Computed values

We ran HSE on KGdBeS$_3$ in #63 and found that its theoretical energy gap is 3.5 eV.
When MgMo6S8 in R-3 is calculated with HSE, the theoretical energy gap is 0.0 eV. In the lab, it shows a band gap of 0 eV (Chevrel, a metal, no gap).
We ran HSE on C$_{14}$H$_{16}$N$_2$S$_4$ in #15 and found that its theoretical energy gap is 4.4 eV.
When Y$_2$TiTe$_4$ in #12 is calculated with HSE, the theoretical energy gap is 1.1 eV.
We ran HSE on Rb$_3$Nd$_2$TmTe$_6$ in #12 (remark: 4f levels left out) and found that its theoretical energy gap is 1.9 eV.
We ran HSE on SrIn$_2$P$_2$ in #166 and found that its theoretical energy gap is 0.9 eV.
When Zr2Al5Si in Pbam is calculated with r²SCAN, the theoretical energy gap is 0.0 eV.
When Sr$_3$Ir$_2$H$_{12}$ in #164 is calculated with HSE, the theoretical energy gap is 4.8 eV.